{"formula": "TaNbV2N4", "sg": "P-6m2", "xc": "r²SCAN+SOC", "density of electronic states g(E) within roughly 0.4 eV on either side of the Fermi level [states/eV per atom]": 0.287}
{"formula": "wurtzite boron monophosphide", "case": "Si-on-P substitution (Si_P), 1 out of 18", "xc": "DFT (r2SCAN)", "unit-cell edge length a [Å]": 3.189, "lattice constant c [Å]": 5.304, "mean dopant–neighbour distance over the 4 closest atoms [Å]": 2.014, "per-atom volume change ΔV/V0 [%]": 0.322}
{"formula": "Ca2RhPdSn4", "sg": "Amm2", "case": "neutral Sn on the Pd site (Sn_Pd), 32 atoms per supercell", "xc": "MS-PBEl", "density of electronic states g(E) within roughly 0.4 eV on either side of the Fermi level [states/eV per atom]": 0.378}
{"formula": "MnFe", "sg": "P-6m2", "case": "(11-20) surface, 4.9 Å film", "xc": "PBEsol+SOC", "remark": "doubtful", "work function [eV]": 4.05}
{"formula": "La8Bi2AsP3Te2", "sg": "C2/m", "xc": "hybrid DFT (HSE06)", "density of electronic states g(E) within roughly 0.4 eV on either side of the Fermi level [states/eV per atom]": 0.281, "Hill-averaged shear modulus GH [GPa]": 38.63, "E_VRH [GPa]": 96.81, "ΔH_mix relative to La4BiAs2Te (P2/m) and La4BiP2Te (P2/m) [meV atom⁻¹]": 0.668, "Voigt-Reuss-Hill Poisson ratio ν_VRH": 0.253, "longitudinal acoustic velocity (polycrystalline average) [km s⁻¹]": 4.249}
{"formula": "Fe2NiGa inverse Heusler alloy", "xc": "DFT-PBEsol", "formation enthalpy [eV/atom]": -0.19}
{"formula": "RbAuSe", "sg": "Cmcm", "case": "(100) slab, 10.1 Å thin film", "xc": "DFT-PBEsol", "calculated smallest valence-to-conduction band gap at the same k-point [eV]": 1.706}
{"formula": "HfIn2", "sg": "I41/amd", "case": "(001) slab, 6.7 Å thin film", "xc": "DFT (r2SCAN)", "work function [eV]": 4.05}
{"formula": "HfTaSi", "sg": "P4/nmm", "case": "(100) slab, 9.5 Å thin film", "xc": "DFT (r2SCAN)", "density of electronic states g(E) within roughly 0.2 eV on either side of the Fermi level [states/eV per atom]": 0.774}
{"formula": "Sn2Sb2Se5", "sg": "P-3m1", "case": "As-on-Sb substitution (As_Sb), 1 out of 8", "xc": "hybrid DFT (HSE06)", "calculated largest gap near EF [eV]": 0.494, "calculated HOMO-LUMO energy gap ΔEHL [eV]": 0.494}
{"formula": "La2GeS5", "sg": "Pbam", "case": "neutral Ge monovacancy (V_Ge), 32-atom cell, chemical potentials of the pure elements", "xc": "DFT (r2SCAN)", "ΔEf [eV]": 2.68}
{"formula": "TaMo2N3", "sg": "P-31m", "case": "(10-10) slab, 8.6 Å thin film", "xc": "DFT (r2SCAN)", "average distance from each atom to its closest neighbor [Å]": 2.097, "height difference between the highest and lowest nuclei in the film [Å]": 7.020, "shortest interatomic distance [Å]": 2.031}